Computed values

* bare (110)-oriented molybdenum surface, surface Mo atom (bonded to H and 10 Mo, and to Al of the adsorbate; level with the adsorbate-free surface's top heavy atom) beside the adsorbed product of the step AlHMe2 → AlMe2* + H*, surface concentration Γ = 0.89 nm⁻²: r2SCAN+rVV10 (remark: the product may have lower forms) bonded Mo–H distance 1.90 Å, lower end of the Mo–Mo bond-length range 2.64 Å, max. Mo-Mo bond distance 3.25 Å, surface–adsorbate Mo–Al bond length 2.79 Å